zinc-blende gallium(III) arsenide (F$\bar{4}$3m, #216), O replacing As complexed with a missing Ga atom, charge -1, spin 1/2, about Cs symmetry, nucleus: As with 4 Ga at 2.45 to 2.47 Å, 4.16 Å from the atom with the most spin, mean of 2 alike, the lower in isotropic coupling's size of 2 such by HSE06 hybrid DFT (remark: the isotropic part lacks core polarization; in a test radical the isotropic part was over 25% off the all-electron value) → principal ⁷⁵As hyperfine value (smallest in size) -1.78 MHz, principal ⁷⁵As hyperfine value (middle in size) -2.04 MHz, principal ⁷⁵As hyperfine value (largest in size) 23.5 MHz